When a 6-atom Au cluster on hydroxylated monoclinic HfO2(-111), with 2.3 terminal OH and 2.3 bridging OH per nm² (unreacted with the surface) is calculated with r2SCAN+rVV10 (remark: this method missed its lab check; rests on an intact structure that is metastable against reacting with the surface; the flat form isn't level), the E_upright/heaped − E_flat is 0.13 eV.
When a 4-atom Mn cluster on α-cristobalite SiO2(101) with 4.9 F per nm² (unreacted with the surface) is calculated with rev-vdW-DF2 (remark: the same calculation in r2SCAN+rVV10 missed its lab check; rests on an intact structure that is metastable against reacting with the surface; the flat form isn't level), the E_upright/heaped − E_flat is 0.46 eV.
When a 4-atom Ni cluster on bare Si(100), with buckled dimers (p(2×2)) (unreacted with the surface) is calculated with rev-vdW-DF2 (remark: the same calculation in r2SCAN+rVV10 missed its lab check; an atom lies within the surface; may include a change of the surface itself; the lowest form lies wholly beneath the top layer; rests on an intact structure that is metastable against reacting with the surface; the flat form may be barely stable, or a saddle; the flat form isn't level), the E_upright/heaped − E_flat is 1.47 eV.
When a 5-atom Al cluster on monolayer MoTe2 (unreacted with the surface) is calculated with DFT (PBEsol) (remark: the same calculation in r2SCAN+rVV10 missed its lab check; the program warned about an electronic state), the E_upright/heaped − E_flat is -0.17 eV.
When a 4-atom Re cluster on β-Si3N4(10-10) with 4.5 NH2 and 4.5 NH per nm² (unreacted with the surface) is calculated with DFT (PBEsol) (remark: the same calculation in r2SCAN+rVV10 missed its lab check; may include a change of the surface itself; rests on an intact structure that is metastable against reacting with the surface), the E_upright/heaped − E_flat is -0.85 eV.